DFT results

A free-standing 2D crystal of ordered PbSnI3.5Br0.5 (both in-plane lattice constants changed by +2%) was studied in DFT-PBEsol, where its energy relative to the unstrained structure equals 2.747 meV per atom and its mean in-plane stress (σxx + σyy)/2 (negative in compression) equals 0.358 N/m.
CuPt-ordered In2AsSb (R3m) (-1.6% biaxial strain in the (11-20) plane) was studied in DFT (LDA), where its energy relative to the unstrained structure equals 4.846 meV per atom and its avg. in-plane stress (+ = tension) equals -1.593 GPa.
NiCuAl2 (P2/m) (+1% biaxial strain parallel to (001)) was studied in PET-OMat-S (machine-learned potential), where its energy relative to the unstrained structure equals 2.016 meV per atom and its avg. in-plane stress (+ = tension) equals 2.425 GPa.
TiRu3Al6 (Amm2) (+2% biaxial strain parallel to (010)) was studied in PET-MAD-S 1.6 (machine-learned potential), where its energy relative to the unstrained structure equals 10.62 meV per atom and its avg. in-plane stress (+ = tension) equals 5.756 GPa.